Compound & Space group & Case & Theory & Remark & Result \\
\hline
rhombohedral Sc$_3$MoO$_6$(11$\bar{2}$3) slab & R$\bar{3}$ & - & DFT-r2SCAN & may be polar & surface energy 1.50 J/m^2 \\
Nb2C & Pnma & interstitial N & DFT-r2SCAN & - & single-atom nitrogen binding energy in the host 2.16 eV; volume occupied by a single inserted N atom 2.0 Å3; change in total cell magnetisation on addition of one nitrogen atom 0.00 Bohr magnetons \\